DFT results

LDA gives the (11-20) ZnWN2 surface (P63/mmc, hexagonal) (4.3 Å thick) (remark: doubtful: it includes the strain energy of another functional's geometry) a specific surface energy of 3.17 J/m2. PET-OMat-S (machine-learned potential) gives InGa3AlSb5 (Cm) a lowest ω_opt(Γ) (< 0 if imaginary) of 38.38 1/cm. TASK gives the (110) Mg2C surface (Fm-3m, cubic) (15.3 Å thick) a conduction band minimum below the vacuum level of 2.43 eV. MACE-MPA-0 (machine-learned potential) gives Sc4Pt2AuAg (R-3m) a volume per atom of 18.8 Å³ per atom. r²SCAN predicts that the (11-20) surface of CsCrVCl6 (P312) (6.2 Å film) has an average nearest-neighbor distance of 2.409 Å, a slab thickness between the outermost nuclei of 6.333 Å and a separation of the closest pair of atoms of 2.226 Å. GW (G₀W₀@PBEsol) gives ZnHgGeTe4 (C2) a computed VBM–CBM gap of 0.73 eV. BEEF-vdW gives Ta4CoP (P4/mcc) an average DOS within approximately ±0.4 eV of the Fermi level of 0.765 states/eV per atom. MS-PBEl predicts that WRu5Al4 (P4/mmm) has an average DOS within approximately ±0.4 eV of the Fermi level of 0.652 states/eV per atom. r²SCAN gives HfTi2N2 (Immm, orthorhombic) an a of 3.116 Å, a lattice parameter b of 4.108 Å, a lattice parameter c of 9.612 Å, a density of 8.159 g/cm³, an average nearest-neighbor distance of 2.098 Å and a separation of the closest pair of atoms of 2.067 Å. optPBE-vdW gives Pd2TeSe6 (P-31m, trigonal) an average DOS within approximately ±0.2 eV of the Fermi level of 0.447 states/eV per atom. PBEsol predicts that ordered Cs1.5K0.5H2SSe (P1, triclinic) has an average electron effective mass of 0.37 m_e. HSE06 gives a bismuth atom occupying a tellurium lattice site (BiTe) in cinnabar CdTe (on 1 of 12 sublattice sites) a computed max. energy gap near E_F of 0.660 eV and a computed HOMO-LUMO gap of 0.000 eV. Experiment gives undoped CdTe (phase not stated) a band gap of 1.5 eV (rounded value).